DFT results

Formula  Case  Functional  Remark  Result
free-standing HfO2 slab (parent phase: monoclinic P21/c, orientation: (011), cation layers: 8)  p(1×2) cell, clean slab  PBEsol on r²SCAN+rVV10 geometries  not checked against measurements  surface energy per unit area (mean of both faces) 1.63 J m-2; excess energy over the monoclinic bulk crystal (space group P21/c) 475.2 meV per cation; absolute electrostatic potential energy difference between the vacuum regions on either side of the slab 0.00 eV
vacuum-separated ZrO2 (111) slab containing 5 cation planes and constructed from the non-centrosymmetric orthorhombic structure (space group Pca2_1)  polar axis c, in-plane lattice relaxed, with areas as cut, with 1 × (OH⁻ added on the positive face and H⁺ added on the negative face) per 46 Å² cell  one-shot HSE06 on r²SCAN+rVV10 orbitals and geometries  not checked against measurements  surface energy per unit area (mean of both faces, relative to the crystal and free H2O at 0 K) 0.84 J m-2; energy with respect to the bulk monoclinic (P21/c) phase and isolated H2O at 0 K 303.3 meV per cation; E(parent bulk) − E(monoclinic P21/c bulk) 62.4 meV per cation; H2O uptake energy of the bare film, normalised to the number of charge pairs placed on its faces (negative if favourable) -2.046 eV